| Formula | Case | Functional | Remark | Weakening of adsorption relative to the clean surface (positive if weaker) [eV] |
|---|---|---|---|---|
| Ru(CO)5 adsorbed on H-precovered Ru(0001) with 10.1 H atoms per nm² | 1.59 nm² of surface per periodic cell | r2SCAN+rVV10//rev-vdW-DF2 | the same calculation in rev-vdW-DF2 missed its lab check on clean surfaces; a ligand is bound by another atom than usual; an adsorbed state may be short-lived; it may split as it lands; the search may have missed a lower arrangement of the layer | 0.58 |